Computed values

Calculations on BaLa2FeO6 (R-3) with r2SCAN (remark: doubtful) yield a harmonic mean of the directional hole effective masses of 6.255 mₑ. Calculations on Ti4AsSb2Bi (P2/m) with MACE-MPA-0 (machine-learned potential) yield a Hill-averaged shear modulus GH of 36.41 GPa, a modulus of elasticity (Hill average) of 95.39 GPa, a Voigt-Reuss-Hill Poisson ratio ν_VRH of 0.310, a polycrystalline P-wave velocity of 4.304 km/s, a transverse sound velocity vt of the polycrystalline aggregate of 2.258 km/s and a Debye temperature (elastic) of 273.0 K. With rev-vdW-DF2, we obtain for MoS4Se2Ta2 (P-6m2, #187) a formation enthalpy of -1.02 eV atom⁻¹. With MACE-MPA-0 (machine-learned potential), we obtain for AlMo2Rh (P4/mmm, #123) a formation enthalpy of -0.16 eV atom⁻¹.